Cu (Fm-3m, #225), P bound to a monovacancy, exposed to P2 gas at 1 bar, equilibrium vacancy population, compound formation suppressed by RPBE on rescaled r2SCAN geometries (remark: not checked against measurements; beyond the dilute limit, so only a formal value) => base-10 logarithm of the solid solubility of phosphorus at 100 °C in atoms per matrix atom 1.2, base-10 logarithm of the solid solubility of phosphorus at 400 °C in atoms per matrix atom -1.1